Simulation summary

Q: What does r²SCAN give for Al2CaTe4 in P4/nbm, tetragonal (-0.5% biaxial strain parallel to (001))?
A: The energy relative to the unstrained cell is 0.291 meV/atom and the mean in-plane stress, positive in tension is -0.294 GPa.

Q: What does PET-OMat-S (machine-learned potential) give for ordered LiCl0.75Br0.25 in Pm-3m, cubic (+1.2% biaxial strain parallel to (001))?
A: The energy relative to the unstrained cell is 0.788 meV/atom and the mean in-plane stress, positive in tension is 0.561 GPa.

Q: What does vdW-DF-cx give for delafossite CuScO2 in R-3m, rhombohedral (uniaxial [0001] strain of -2.4%)?
A: The energy relative to the unstrained cell is 7.165 meV/atom and the uniaxial stress, positive in tension is -7.365 GPa.

Q: What does PET-OMAD-S+D3(BJ) (machine-learned potential) give for AgHg2GaTe4 in I-42m (-1.2% biaxial strain in the (001) plane)?
A: The energy relative to the unstrained cell is 1.101 meV/atom and the mean in-plane stress, positive in tension is -0.472 GPa.

Task: estimate the MS-PBEl result for TiZnF6 in Fm-3m, cubic (+3% biaxial strain parallel to (001)).
Answer: energy relative to the unstrained cell 12.72 meV/atom and mean in-plane stress, positive in tension 4.408 GPa

Q: What does AM05 give for Al2GaBN4 in I-4, tetragonal (-2% biaxial strain parallel to (001))?
A: The energy relative to the unstrained cell is 8.677 meV/atom and the mean in-plane stress, positive in tension is -7.356 GPa.

Q: What does HSEsol give for HfTaPt10 in C2/m (-3% biaxial strain in the (001) plane) (remark: doubtful)?
A: The energy relative to the unstrained cell is 27.52 meV/atom.

Task: estimate the GGA-PBEsol result for MgCsRbBrCl3 in I4mm, tetragonal (+3% (001) biaxial strain, out-of-plane dimension fixed).
Answer: energy relative to the unstrained cell 7.523 meV/atom and mean in-plane stress, positive in tension 1.289 GPa

Task: estimate the PET-OMat-S (machine-learned potential) result for PdNiGe in P4/nmm (+1.5% uniaxial strain along [110], other dimensions held).
Answer: energy relative to the unstrained cell 2.232 meV/atom and uniaxial stress, positive in tension 3.370 GPa

Task: estimate the LDA result for ordered CuIn0.5Ga0.5Te2 in I-42m, tetragonal (+0.5% biaxial strain parallel to (001)).
Answer: energy relative to the unstrained cell 0.277 meV/atom and mean in-plane stress, positive in tension 0.309 GPa

Task: estimate the MACE-MPA-0 (machine-learned potential) result for ZnMnLa6N2 in I4/mmm, tetragonal (+2.4% biaxial strain parallel to (110)).
Answer: energy relative to the unstrained cell 7.267 meV/atom and mean in-plane stress, positive in tension 1.934 GPa

Task: estimate the LDA result for cristobalite-type AlPO4 in I-4, tetragonal (uniaxial [100] strain of +2.25%).
Answer: energy relative to the unstrained cell 0.873 meV/atom and uniaxial stress, positive in tension 0.910 GPa